DFT results

formula; case; method; remark; activation energy relative to the separately adsorbed reactants [eV]
reaction TiF4* + Si* → TiF3* + SiF* on Si-terminated C54-TiSi2(111); -; RPBE//rev-vdW-DF2; "the surface itself rearranges; the saddle is only one stage's, and another may be higher; DFT didn't follow the whole path"; 0.73
reaction Rh(C2H4)2(Cp)* + O* → Rh(cyclo[CCHCHCHCH])(C2H4)2* + OH* on Rh(111) precovered with 10.2 O per nm²; A = 1.57 nm²; optB88-vdW//rev-vdW-DF2; "the same calculation in rev-vdW-DF2 missed its lab check on clean surfaces' barriers; includes a transfer of charge that depends on the cell, and is probably overstated"; 1.26
CH3CH2C(C)O* + O* → CH3CHC(C)O* + OH* step on the (10-15) surface of Ru; -; optB88-vdW//rev-vdW-DF2; the same calculation in rev-vdW-DF2 missed its lab check; 1.34
MoCl2* + H* → MoCl* + HCl* on the Si-terminated (10-11) surface of hexagonal MoSi2; -; optB88-vdW//rev-vdW-DF2; "the same calculation in rev-vdW-DF2 missed its lab check; a bond is so stretched that an adsorbate may be little more than its pieces; the saddle is only one stage's, and another may be higher; the path may not begin at the reactant's pose; DFT didn't follow the whole path"; 1.26
the reaction Mo(Cp)* + H* → Mo* + CpH* on Mo(321); -; rev-vdW-DF2; "this method missed its lab check; the saddle is only one stage's, and another may be higher; DFT didn't follow the whole path"; 1.72
reaction Ni(dmap)2* + H* → Ni(dmap)* + Hdmap* on Ni-terminated δ-Ni2Si(100) (axes b < a < c); Hdmap: 1-dimethylamino-2-propanol, dmap: 1-dimethylamino-2-propoxide; RPBE//rev-vdW-DF2; "a lower path, on which other bonds change too, may exist; only an estimate, as no saddle converged"; 1.01
the reaction Al(C2H5)2* + TiBr4* → Al(C2H5)2Br* + TiBr3* on Al-terminated Al3Ti(110); -; rev-vdW-DF2; "this method missed its lab check; the program warned about an electronic state; a reactant or product has no intact minimum"; 0.35
the reaction Al(N(CH3)2)2* + TaCl5* → Al(N(CH3)2)2Cl* + TaCl4* on Al-terminated Al3Ta(110); -; r2SCAN+rVV10//rev-vdW-DF2; "the same calculation in rev-vdW-DF2 missed its lab check; a lower minimum lies just before the saddle"; 0.06
H2O* + I* → HI* + OH* step on the (111) surface of Cu; -; r2SCAN+rVV10//rev-vdW-DF2; the same calculation in rev-vdW-DF2 missed its lab check; 1.74
the reaction Ta((CH3)3CN)(N(CH3)2)(NH2)* + H* → Ta((CH3)3CN)(NH2)* + HN(CH3)2* on N-terminated ε-TaN(10-11); -; optB88-vdW//rev-vdW-DF2; "the same calculation in rev-vdW-DF2 missed its lab check; the saddle is only one stage's, and another may be higher; a much lower path may exist; DFT didn't follow the whole path"; 2.12
CHC(O)O* + O* → CC(O)O* + OH* step on the (211) surface of Ir; -; RPBE//rev-vdW-DF2; -; 1.89
the reaction Ni(CH2CHCH2)(Cp)* + O* → Ni(CH2CHCH)(Cp)* + OH* on Ni(111); -; rev-vdW-DF2; this method missed its lab check; 1.07